Computed values

| Compound | Space group | System | Functional | Remark | Result |
|---|---|---|---|---|---|
| LaRuAs<sub>2</sub> | R-3m | - | PBEsol | - | mass per unit volume 8.265 g cm⁻³; mean nearest-neighbour (NN) spacing 2.666 Å; a 4.208 Å; c 15.32 Å; ⟨d<sub>NN</sub>⟩ (Ru site, 6-fold coordination) 2.552 Å |
| InGa<sub>5</sub>As<sub>6</sub> | P31m | +1.5% uniaxial strain along [11-20] | r2SCAN | without LO-TO splitting | ω<sub>max</sub>(Γ) 266 cm^-1 |